Crystal; Symmetry; Case; Method; Remark; Result
trigonal GaBaNaF₆; P312, no. 149; neutral interstitial H, 27 atoms per supercell; DFT (PBEsol); doubtful: two programs disagree under PBEsol; maximum site-projected spin moment 0.812 μB
monoclinic Ni₃PdCo₂Fe₆; P2/m, no. 10; neutral Ni antisite on the Fe site (next to 3 Co, 4 Fe, 3 Ni and 2 Pd), 24 atoms per supercell; HSEsol; -; maximum site-projected spin moment 3.340 μB
tetragonal U₄N₄I₃Cl; I4mm, no. 107; -; DFT (PBEsol); -; maximum site-projected spin moment 1.948 μB
Ta2NbVN4; P-6m2; Mn substituting for V, 1 in 4; PBEsol+SOC; -; "maximum site-projected spin moment 2.799 μB; maximum on-site orbital magnetic moment (absolute value) 0.024 μB"
VSCl; C2/m; sheet, 1 layer; r2SCAN+D3(BJ); -; maximum site-projected spin moment 1.833 μB
Cs2MoOCl5; I4mm; (100) surface, 3.6 Å film; HSE12s; -; maximum site-projected spin moment 0.507 μB
orthorhombic ReCl₂Br₂; Immm, no. 71; -; DFT (LDA); -; maximum site-projected spin moment 0.751 μB
hexagonal Ir₃PuB₂; P6/mmm, no. 191; -; DFT (PBEsol); -; maximum site-projected spin moment 4.802 μB